Simulation summary

| Crystal | System | Method | Remark | net number of Ru atoms deposited per unit area per cycle at 100 °C [atoms/nm²] |
|---|---|---|---|---|
| thermal ALD of Ru on Ru(0001) from Ru(EtCp)2, then chd | doses: 10 Pa for 2 s then 100 Pa for 10 s, with 5 s purges, chd: 1,3-cyclohexadiene | a mean-field microkinetic model on RPBE//rev-vdW-DF2 (worse than guessing on published processes) | this model missed its lab check; the model has no sink for the precursor's carbon, so any that stays limits growth; no growth of Ru; that may be false, as this functional puts deposition too far uphill | 0.00 |